bare Ru(0001), surface Ru atom (bonded to 9 Ru, and to O and C of the adsorbate; level with the adsorbate-free surface's top heavy atom; one of 2 alike) beside intact adsorbed RuCpEt(CO)2, coverage 0.99 per nm² / RPBE ΔSCF on r2SCAN+rVV10 geometries (remark: its lab check passed, but had no case like this; at best metastable, as a reacted form is lower) / core-level Ru 3d5/2 binding energy (from the Fermi level, calibrated to one measured line): 279.89 eV / core-level Ru 3d5/2 binding-energy shift (relative to the substrate's own line): -0.11 eV
gas-phase reaction SiCl(CH3)3 + B(OH)(OSiH3)2 → Si(CH3)3(OB(OSiH3)2) + HCl, second reactant: a molecular model of boron's hydroxyl; surface modeled: silica / ωB97M-V//ωB97X-D3(BJ) (remark: not checked against measurements) / reaction enthalpy at 298 K: -5.0 kJ/mol / Gibbs energy of reaction at 100 °C and 1 bar: 5.9 kJ/mol / Gibbs energy of reaction at 200 °C and 1 bar: 9.7 kJ/mol / Gibbs energy of reaction at 300 °C and 1 bar: 13.6 kJ/mol / Gibbs energy of reaction at 400 °C and 1 bar: 17.6 kJ/mol
gas-phase DI channel e⁻ + ZrOBr₂ → 2e⁻ + ZrOBr⁺ + Br / PBE0-D3(BJ)//ωB97X-D3(BJ) (remark: not checked against measurements) / thermochemical threshold energy at 0 K: 11.53 eV
Al_Ru substitutional defect in amorphous Ru₄₆W₂₈N₂₆, site-averaged / RPBE on r2SCAN geometries (remark: not checked against measurements; a learned potential made the glass; only 2 sites gave a value; sites were chosen for an easy hop of the host's atom) / binding energy to a neighbouring Ru vacancy (positive if they attract): 0.21 eV
gaseous YOCl⁺, doublet, cation of: chlorooxoyttrium / ωB97X-D3(BJ) / Y-O distance: 2.000 Å / Y-Cl distance: 2.337 Å / Cl-Y-O angle: 110 degrees
beta-Si₃N₄ (0001) with 6.0 OH and 6.0 NH groups per nm², reaction Mo(C6H6)2 → Mo(C6H6)* + C6H6, surface cell area 1.50 nm², p = 10 Pa / transition-state theory on optB88-vdW//r2SCAN+rVV10 (remark: r2SCAN+rVV10 missed its lab check on sticking probabilities; a lower path may exist; an upper limit; from a constrained structure, not a true saddle; the slab has a lower form; with estimated vibrations) / log10 of the rate constant of the reaction from the adsorbed state in s⁻¹ (250 °C): -13.9
the gas-phase ion-pair formation e⁻ + HfHF3 → HfF3⁺ + H⁻ + e⁻ / CCSD(T)//ωB97X-D3(BJ) (remark: not checked against measurements) / thermochemical threshold energy at 0 K: 10.71 eV
fcc thallium, DFT-r2SCAN optimised crystal structure / r2SCAN + Boltzmann transport with a constant mean free path (remark: this method missed its lab check; the lattice has imaginary phonons at 295 K in one or more functionals) / ordinary weak-field Hall coefficient at 295 K (negative if electron-like): 0.920 ×10⁻¹⁰ m³/C
arsenic triselenide (#12), Na_As defect, 4i site, CN = 3 (Se), mean d = 2.47 Å / DD-RSH-CAM (remark: a further charge may be stable; this method missed its lab check) / highest stable charge: 0.00 e / lowest stable charge: -2 e
an interstitial O2 molecule in amorphous In-Ga oxide (In:Ga = 1:1), charge -2, as a peroxide ion, with O bonded to Ga at 1.87 Å, and O bonded to Ga at 1.96 Å, In at 2.43 Å / DFT (r2SCAN) (remark: a learned potential made the glass) / O-O bond length: 1.473 Å / highest harmonic wavenumber of the defect's atoms, with the host held: 908 cm-1 / mean Bader charge of that O: -0.72 e
amorphous InGaZnO₄ quenched at 3 K/ps, Ga atom (bonded to 4 O; 2.60 Å from the defect) at interstitial H (charge +1; as a hydroxyl; nearest metals Zn at 2.6 Å, Ga at 2.6 Å, Zn at 2.7 Å, In at 2.8 Å and In at 3.2 Å) / DFT (r2SCAN) (remark: not checked against measurements; a learned potential made the glass; includes a lasting rearrangement of the glass; without the cell's charged background, about 0.2 eV higher per unit of positive charge; with the core hole its sign may differ) / initial-state Ga 1s binding-energy shift (relative to its element's mean in the defect-free film): 0.12 eV / initial-state Ga 1s binding-energy shift (relative to the same atom without the defect): 0.45 eV
initially bare α-quartz SiO2(0001), closed by siloxane bridges, after adsorbing 4.9 HF per nm², removal of one surface atom as H2O(g), 1.44 nm² cell / rev-vdW-DF2//r2SCAN+rVV10 (remark: not checked against measurements; a rebuilt layer, which a real surface needn't reach; an upper bound) / removal energy (at the easiest site found, with any ligands taken from the surface): 1.27 eV
Si-rich hydrogenated amorphous silicon nitride (a-SiN:H, 13 at.% H, Si₅₂N₅₆H₁₆ supercell), reaction Si-N + NH3 → Si-NH2 + H-N of one molecule with one Si-N bond, at a typical 1.75 Å bond making Si–N–Si angles of 118° and 127°, target Si bonded to 4 N, leaving N to 3 Si / PBE0-D3(BJ) on r2SCAN+rVV10 geometries (remark: not checked against measurements; the glass is a bond-switching model) / energy of the molecule beside the bond before it reacts (relative to the free gas and the empty glass): -0.62 eV
In-Ga-Zn oxide (amorphous, 1:2:1 metal atomic ratio), O atom (neighbours Ga at 1.93 Å (which has 4 O), Ga at 2.09 Å (6 O), In at 2.14 Å (6 O), In at 2.33 Å (6 O)), quenched, defect-free, sample ID 3, 1 eV broadening applied, energy calibrant: measured ZnO peak / r2SCAN with half a core hole (remark: not checked against measurements; a learned potential made the glass) / peak cross-section of the O K-edge absorption (1st of 2 peaks): 1.15 Mb / peak cross-section of the O K-edge absorption (2nd of 2 peaks): 1.20 Mb
reaction Ti(NH3)(Cp)* → Ti(NH3)* + (Cp)* on N/Ti-terminated TiN(100) / harmonic transition-state theory on rev-vdW-DF2 (remark: this method missed its lab check on barriers) / log10 of the forward rate constant in s⁻¹ (200 °C): -7.4 / log10 of the forward rate constant in s⁻¹ (300 °C): -3.8 / log10 of the forward rate constant in s⁻¹ (400 °C): -1.2 / log10 of the backward rate constant in s⁻¹ (300 °C, per site at unit coverages): 9.4
tantalum disilicide (#180), vacancy-mediated Ni diffusion, replacing silicon, with a silicon-site vacancy as its partner / RPBE on r2SCAN geometries (remark: the same calculation in r2SCAN missed its lab check) / activation energy of diffusion at a fixed vacancy concentration: 1.12 eV